amorphous SiO2 with 4.1 OH per nm², C atom (in a molecule with no bond to the surface; bonded to 3 H and N; one of 3 alike) of intact adsorbed NMe3, coverage 0.69 per nm² by PBEsol ΔSCF on r2SCAN+rVV10 geometries (remark: not checked against measurements; one small patch, and a learned potential made the glass; the surface is metastable, as it has a lower form; at best metastable, as a reacted form is lower) -> core-level C 1s binding-energy shift (relative to C bonded to 3 H and N in gaseous NMe3) 0.53 eV